Simulation summary

[RS-DDH] triclinic ordered LiIn₀.₅Ga₀.₅S₁.₅Se₀.₅ [P1, triclinic]: theoretical energy gap = 3.83 eV